Computed values

NbAsP (space group Cm); LDA (remark: doubtful: it includes the strain energy of another functional's geometry); energy of mixing from NbAs2 and NbP2 in the C2/m structure: 16.07 meV/atom